First-principles data

Within LC-ωPBE-D3(BJ)/SMD//B3LYP-D4, Nb-N bond breaking by aqueous H₃PO₄ etchant on surface-oxidized Nb nitride (surface cluster model NbO(OH)₂-NHNbO(OH)₂) (3 added explicit waters, c(etchant) = 1 mol/L, via initial addition of the new group to the metal) (remark: this method missed its lab check; the change with temperature is unreliable; another path, with a much lower barrier, may be taken instead; the metal has fewer neighbors than in many solids, so may react far more easily than its film; the metal may hold too few waters; ωB97M-V's barriers on metals are below measured ones; forms with a further bridge, which can be much lower, were left out) is found to have a log10(k_Eyring/s⁻¹) per bond at 80 °C with 1 mol/L etchant of 9.6 and a log10(k_Eyring/s⁻¹) per bond at 160 °C with 1 mol/L etchant of 10.3.
Within transition-state theory on HSE06-D3(BJ)//r2SCAN+rVV10 with a CCSD(T) cluster correction, the etch step (*O)2SiF2 + CH2F2(g) → (*O)SiF3 + *OCH2F (CH2F2 breaking the Si-O back bond) on α-quartz SiO₂(0001) slab at a geminal hydroxyl coverage of 9.7 OH/nm² (simulation box with 1.44 nm² in-plane area) (remark: r2SCAN+rVV10 missed its lab check on barriers; a lower path may exist) is found to have a log10 reaction rate (s⁻¹ per free site, from gas, 1 Torr, 25 °C) of -51.3, a log10 reaction rate (s⁻¹ per free site, from gas, 1 Torr, 250 °C) of -29.0, a log10 reaction rate (s⁻¹ per free site, from gas, 1 Torr, 600 °C) of -16.9, a log10 of the forward rate constant (s⁻¹) at 25 °C, starting from the adsorbed reactant of -45.7, a log10 of the forward rate constant (s⁻¹) at 250 °C, starting from the adsorbed reactant of -21.5 and a log10 of the forward rate constant (s⁻¹) at 600 °C, starting from the adsorbed reactant of -8.6.
Within HSE06 ΔSCF on r2SCAN geometries, a Ga atom (neighbours O at 1.81, 1.84 and 1.84 Å; H at 1.65 Å; nearest metal Zn at 3.12 Å; 1.65 Å from the defect) at an O vacancy holding one H (charge -1; as H on metal; the missing O was bonded to 1 In, 1 Ga and 1 Zn; nearest metals Ga at 1.8 Å, Zn at 2.0 Å, In at 2.5 Å, Zn at 3.0 Å and Zn at 3.3 Å) in amorphous In-Ga-Zn oxide (In:Ga:Zn = 2:1:2) (remark: not checked against measurements; a learned potential made the glass; it may ionize in a larger cell; metals trap two of the electrons, and in HSE06 such forms are almost never as stable as charge +1; includes a lasting rearrangement of the glass; without the cell's charged background, about 0.2 eV higher per unit of positive charge) is found to have a Ga 2p XPS binding energy shift vs. the mean over Ga atoms in the defect-free film of 0.10 eV.
A Te-on-C substitution in 3C-SiC (charge state +2, free-carrier scattering neglected, defect concentration 1 × 10²⁰ cm⁻³) was studied in HSE06 (partly with r2SCAN force constants) + T-matrix and Boltzmann transport (remark: the same calculation in r2SCAN missed its lab check on dopants that give free carriers), where its mean inverse phonon lifetime at 2 THz from the defect mass difference alone equals 1.5 ns⁻¹, its mean inverse phonon lifetime at 3 THz from the defect mass difference alone equals 13 ns⁻¹, its mean inverse phonon lifetime at 4 THz from the defect mass difference alone equals 110 ns⁻¹, its mean inverse phonon lifetime at 6 THz from the defect mass difference alone equals 260 ns⁻¹, its mean inverse phonon lifetime at 8 THz from the defect mass difference alone equals 80 ns⁻¹ and its mean inverse phonon lifetime at 12 THz from the defect mass difference alone equals 73 ns⁻¹.
An O atom (bonded to 3 In; 3.28 Å from the defect) at an O vacancy holding one H (charge +1; as H on metal; the missing O was bonded to 2 In and 1 Ga; nearest metals Ga at 1.9 Å, In at 2.1 Å, In at 2.5 Å, Ga at 3.5 Å and In at 3.5 Å) in amorphous InGaZnO4 (cooled at 270 K/ps) was studied in r2SCAN (remark: not checked against measurements; a learned potential made the glass; without the cell's charged background, about 0.2 eV higher per unit of positive charge; with the core hole its sign may differ), where its O 1s binding energy shift in the initial-state approximation, relative to the O mean in the pristine film equals -0.32 eV and its initial-state O 1s core-level binding energy shift relative to the same atom in the defect-free structure equals 0.27 eV.
the second transition structure in the reaction where H₃PO₄ cleaves the Si–N bond of Si(NH₂)₃–N(SiH₃)₂ (a molecular model of silicon nitride) in water (3 further explicit waters, etchant at 1 mol/L, associative path; at this point: 2 H transfers) was studied in ωB97M-V/SMD//B3LYP-D4, where its Si–N(leaving group) Wiberg bond index equals 0.68, its net atomic charge of the silicon centre from intrinsic atomic orbitals equals 1.72 e and its IAO charge on the leaving N equals -1.33 e.
gaseous Rh(dmae)2 (name: bis(2-dimethylaminoethoxo)rhodium) was studied in ωB97M-V//ωB97X-D3(BJ), where its rhodium 4d content of the orbital containing the added electron in the relaxed negative ion equals 84 %, its oxygen 2p content of the orbital containing the added electron in the relaxed negative ion equals 13 % and its root-mean-square orbital radius r_rms of the excess electron (relaxed anion) equals 1.3 angstrom.
Within r2SCAN-D4//ωB97X-D3(BJ), the gas-phase dissociative electron attachment e⁻ + GaCl(NMe3) → GaCl⁻ + NMe3 (remark: not checked against measurements) is found to have a thermodynamic threshold (T = 0 K) of 0.28 eV.
HfO₂ in the monoclinic P21/c phase with cation-site fractions of 12.5% Al and 6.25% Ge and a compensating O-site vacancy fraction of 3.12% (relaxed lattice parameters and positions (zero stress), one Hf₂₆Al₄Ge₂O₆₂ SQS, no configurational averaging) was studied in r2SCAN+rVV10, where its Born effective charge Z* of Al (average) equals 3.28 e, its Born effective charge Z* of Hf (average) equals 5.04 e, its Born effective charge Z* of Ge (average) equals 4.09 e and its Born effective charge Z* of O (average) equals -2.46 e.
An O atom (bonded to 4 In; 3.27 Å from the defect) at interstitial H (charge -1; as a hydroxyl; nearest metals In at 2.6 Å, In at 2.6 Å, In at 2.6 Å, In at 2.7 Å and In at 3.4 Å) in amorphous 10:1:1 indium-gallium-zinc oxide was studied in r2SCAN (remark: not checked against measurements; a learned potential made the glass; it may ionize in a larger cell; metals trap two of the electrons, and in HSE06 such forms are almost never as stable as charge +1; without the cell's charged background, about 0.2 eV higher per unit of positive charge; with the core hole its sign may differ), where its O 1s binding energy shift in the initial-state approximation, relative to the O mean in the pristine film equals 0.27 eV and its initial-state O 1s core-level binding energy shift relative to the same atom in the defect-free structure equals 0.06 eV.
Within HSE06 on r2SCAN geometries, a Zn atom (bonded to 4 O; 3.40 Å from the defect) (the higher in coupling of 2 such) at an O vacancy (charge 0; the missing O was bonded to 1 In and 3 Zn; nearest metals Zn at 1.6 Å, Zn at 1.8 Å, In at 1.9 Å, Zn at 3.1 Å and Zn at 3.2 Å) in non-crystalline In-Zn oxide of metal composition In:Zn = 1:3 (remark: such values missed their lab check; a learned potential made the glass; it may ionize in a larger cell; the sign means little, as η is near 1) is found to have a ⁶⁷Zn quadrupolar coupling constant C_Q of 17.2 MHz.
A C atom (bonded to 2 H, C and S) of intact adsorbed EtSH on bare Si(100), with buckled dimers (p(2×2)) (coverage 0.85 per nm²) was studied in r2SCAN+rVV10 (remark: at best metastable, as a reacted form is lower), where its bonded C–H distance equals 1.09 angstrom, its C–C bond length equals 1.51 angstrom, its bonded C–S distance equals 1.83 angstrom and its height h above the top non-H atom of the adsorbate-free slab equals 1.6 angstrom.
CH₃F adsorbed on the Mo (321) facet was studied in optB88-vdW//rev-vdW-DF2 (remark: the same calculation in rev-vdW-DF2 missed its lab check on binding energies), where its Gibbs free energy change on adsorption (harmonic) at 200 °C and 10 Pa equals 0.51 eV, its Gibbs free energy change on adsorption (harmonic) at 300 °C and 10 Pa equals 0.71 eV and its Gibbs free energy change on adsorption (harmonic) at 400 °C and 10 Pa equals 0.91 eV.
Within a collision-limit estimate on r2SCAN-D4//PBE0-D3(BJ), the gas-phase reaction LaCl3(OH2) → LaCl3 + H2O (remark: not checked against measurements) is found to have a common logarithm of an upper bound on the high-pressure-limit rate constant in s⁻¹ at 200 °C of 6.5, a common logarithm of an upper bound on the high-pressure-limit rate constant in s⁻¹ at 300 °C of 8.3 and a common logarithm of an upper bound on the high-pressure-limit rate constant in s⁻¹ at 400 °C of 9.5.
The etch step (*N)2(*NH)SnF + H2O(g) → (*N)2SnF(OH)···*NH2 (H2O adding across the Sn-N back bond (to *NH); Sn in place of the reacting Si atom) on β-Si₃N₄(0001) surface with 6.0 NH₂ groups and 6.0 NH groups per nm² (simulation box with 1.50 nm² in-plane area) was studied in r2SCAN+rVV10, where its newly formed Sn–O bond distance in the product state equals 2.02 angstrom and its newly formed N–H bond distance in the product state equals 1.04 angstrom.
P42/nmc-phase Hf₀.₅Zr₀.₅O₂ whose cation sites are 6.25% Y and whose O sites are 1.56% vacant, the vacancies compensating the dopant (coherent with the (111) plane of the polar phase at -1% biaxial strain, in its own most stable orientation, one SQS supercell (Hf₁₅Zr₁₅Y₂O₆₃)) was studied in PBEsol (remark: not checked against measurements), where its smallest pseudocubic lattice constant equals 5.082 angstrom, its second-longest pseudocubic lattice parameter equals 5.087 angstrom and its longest pseudocubic lattice constant equals 5.151 angstrom.
Within r2SCAN, an O atom (bonded to 2 Ga and 1 Zn at 1.87 to 1.91 Å) in amorphous 1:1:2 indium-gallium-zinc oxide (melt-quench model no. 6, without defects) (remark: such values missed their lab check; a learned potential made the glass) is found to have an oxygen-17 quadrupolar coupling C_Q of 6.82 MHz and a quadrupolar asymmetry of 0.50.
Within ωB97X-D3(BJ), gaseous ReO(OMe)⁻ (doublet, anion of: methoxooxorhenium) is found to have a zero-point energy correction of 1.183 eV and a maximum harmonic wavenumber ν̃_max of 3038 cm-1.
Within ωB97X-D3(BJ), the gas-phase oxidative addition IrCp(CO) + HCl → IrHCpCl(CO) is found to have an atomic charge of Ir in the first reactant from Hirshfeld population analysis of 0.03 e, a Cl–H bond length (reacting bond, second reactant) of 1.28 angstrom, a MBO of the reacting Cl–H bond in reactant 2 of 0.99 and a Hirshfeld charge on Cl in the second reactant of -0.13 e.
An O atom (bonded to 2 Si at 1.62 to 1.63 Å with an angle of 149°; 3.3 Å from the defect's centre; 0.6 Å into the amorphous SiO2 from the interface) at a Si dangling bond (backed by three Si, a centre of the Pb family) (charge 0; spin moment 1 μB; 1.1 Å into the Si from the interface) in a stack of SiO2 on Si(001) (model 2) was studied in HSE06 ΔSCF (remark: atoms' shifts narrowly missed their lab check; one small model of the interface; the mean of any spin-split line), where its O 1s core-level shift relative to the same atom in the defect-free structure equals 0.00 eV.
Within HSE06 ΔSCF on r2SCAN geometries, an aluminum–oxygen divacancy in rhombohedral LaAlO₃ (R-3c, rhombohedral) (charge -1, atom: O with 1 Al at 1.83 Å and 4 La at 2.39 to 2.76 Å, 2.0 Å from the defect) (remark: such values missed their lab check) is found to have a change in oxygen 1s binding energy from its perfect-crystal value of -1.02 eV.
A B-on-Ti substitution in rhombohedral BaTiO₃ was studied in r2SCAN with HSE06 band edges (remark: the host's gap is unsure; the carriers probably lie mostly on the host's atoms; this method missed its lab check), where its ε(3+/2+) − Ev equals 0.83 eV and its Ec − ε(3+/2+) equals 3.13 eV.
Within rev-vdW-DF2//r2SCAN+rVV10, the reaction Zr(HCOO)4* → Zr vacancy + Zr(HCOO)4(g) at a top Zr atom (originally bonded to already come out onto the surface, 6.4 Å from its site, and has 6 F) on fluorinated monoclinic ZrO2(-111), with 18.0 F per nm² (in a rebuilt form of the surface, 1.33 nm² cell) (remark: not checked against measurements; includes a rearrangement of the surface; the surface has many rebuilt forms, and lower ones may exist; the surface is metastable, as it has a lower form) is found to have a desorption energy of the etching product of 3.24 eV.
free-standing 2H-MoSe₂ monolayer with an adsorbed N atom was studied in rev-vdW-DF2 (remark: the same atoms are lower as another defect; not checked against measurements), where its binding energy of the free neutral atom to the sheet (positive if bound) equals 0.98 eV.
Within rev-vdW-DF2//r2SCAN+rVV10, the reaction [C5H7O2]* + Ru(EtCp)(dmpd) → dmpd* + [C5H7O2]Ru(EtCp)* (Ru(EtCp)(dmpd) = (2,4-dimethylpentadienyl)(ethylcyclopentadienyl)ruthenium) at a full inhibitor layer of acetylacetone (enol) (bound by Hacac → C5H7O2* + ½ H2; 3.4 per nm²), less one molecule per cell, on pristine TiN(100) (1.78 nm² of surface per supercell) (remark: not checked against measurements; a structure isn't fully relaxed; from a constrained structure, not a true saddle; its electronic state is in doubt) is found to have a surface reaction barrier starting from the adsorbed state of 5.49 eV.
a-SiO₂ (low density) containing one interstitial Mg atom (q = +2, average of the lowest-energy sites of the cells) was studied in r2SCAN (remark: the glass is a bond-switching model), where its net Bader charge of Mg equals 1.79 e and its total spin magnetic moment equals 0 μ_B.
Within rev-vdW-DF2, the F penetration TS at RhAl(110) (Al/Rh-terminated) (1.3 F atoms/nm², between its most stable site on the surface and that 2.15 to 4.3 Å deep) is found to have a Δr_max (host atoms) of 0.72 angstrom and an elastic energy of the host crystal of 2.58 eV.
the reaction Ta((CH3)3CN)(NH)* → Ta((CH3)3CNH)N* on N-terminated ε-TaN(10-11) was studied in rev-vdW-DF2, where its N-H bond length in the transition state (breaking bond) equals 1.34 angstrom, its transition-state N–H distance for the bond being formed equals 1.45 angstrom, its imaginary frequency of the transition state (magnitude, rigid slab) equals 1550 cm-1, its total net Bader charge of the adsorbed species in the TS geometry equals -0.14 e and its ZPE(TS) − ZPE(reactant state) equals -0.11 eV.
Within harmonic transition-state theory on r2SCAN+rVV10//rev-vdW-DF2, dissociation of adsorbed Si₂ into 2 Si adatoms on the Al-terminated Al₃Ta(110) surface (remark: the same calculation in rev-vdW-DF2 missed its lab check on barriers) is found to have a lg(k_fwd/s⁻¹) at 200 °C of 4.9, a lg(k_fwd/s⁻¹) at 300 °C of 6.3, a lg(k_fwd/s⁻¹) at 400 °C of 7.3 and a log10 of the reverse rate constant in s⁻¹ at 300 °C, per site at unit coverages of 11.5.
Within r2SCAN+rVV10, a free-standing (011) slab of polar orthorhombic (Pca21) ZrO₂ with 8 cation layers ([001] polar axis, fluorine replacing oxygen 2 for 1, 1 O replaced per 38 Å² on each face, face polarity from the unrelaxed cut) (remark: not checked against measurements; the film left that phase as it relaxed, and what it became depends on the search) is found to have an effective coordination number (ECN) in cation layer 7, counting from the positively polarised face of 6.9 and an effective coordination number (ECN) in cation layer 8, counting from the positively polarised face of 5.6.
Within PBE0-D3(BJ)//ωB97X-D3(BJ), WCl₆ + HI → WCl₅I + HCl (gas-phase protonolysis) (remark: the same calculation in ωB97M-V missed its lab check on transition metals' reaction enthalpies) is found to have a ΔH_rxn at 298 K of 5.6 kJ/mol.
polar orthorhombic (Pca21) Hf0.5Zr0.5O2 ((111) film at +3% biaxial strain, one quasi-random Hf16Zr16O64 cell, uniform polarization reversal with oxygen crossing the cation planes, through Pbcm) was studied in LDA (remark: not checked against measurements), where its ferroelectric switching barrier equals 177.8 meV per formula unit and its c-axis spontaneous polarization, half the polarization change on switching equals 72.5 μC cm⁻².